Simulation summary

A15 V3Ge, magnesium dopant on a germanium site, 1 of 8 replaced by PBEsol → substitution energy E_sub 3.45 eV
ZrMoSi4C6 in Pmm2, #25, hafnium dopant on a zirconium site, 1 of 4 replaced by OFR2 (remark: doubtful: it includes the strain energy of another functional's geometry) → substitution energy E_sub -0.18 eV
RhNi5In3Sn3 in Pmm2, #25, antimony dopant on a tin site (next to 3 In, 4 Ni and 2 Rh), 1 of 6 replaced by vdW-DF3-opt2 (remark: doubtful: it includes the strain energy of another functional's geometry) → substitution energy E_sub 0.28 eV
Hf2Co12Si7 in P-6, Pt substituting for Co (4-fold site), 1 in 24 by OFR2 (remark: doubtful: it includes the strain energy of another functional's geometry) → substitution energy E_sub -0.06 eV